Compound; Case; Method; Remark; BE(Zn 2p3/2) relative to E_vac of the surface prior to adsorption (single-line experimental calibration) [eV]
hydroxylated wurtzite ZnO(0001) (5.6 bridging OH/nm²); "surface Zn atom (bonded to 4 O; 1.2 Å below the adsorbate-free surface's top heavy atom; one of 2 alike) beside the adsorbed product of the step O-H* + In(acac)3 → O-In(acac)2* + Hacac, 0.92 nm⁻² coverage"; HSE06 ΔSCF on r2SCAN+rVV10 geometries; "its lab check passed, but had no case like this; the slab has an unscreened polarization field; the slab's own field lowers the top's lines by roughly 0.2 eV against the substrate's; its calibration, in a metal, may not carry over; the product may have lower forms"; 1024.44
bare zinc-blende ZnS(110); "surface Zn atom (bonded to 3 S, and to O of the adsorbate; 0.3 Å below the adsorbate-free surface's top heavy atom) beside intact adsorbed EtOH, 0.82 nm⁻² coverage"; PBEsol ΔSCF on r2SCAN+rVV10 geometries; "its lab check passed, but had no case like this; its calibration, in a metal, may not carry over"; 1027.03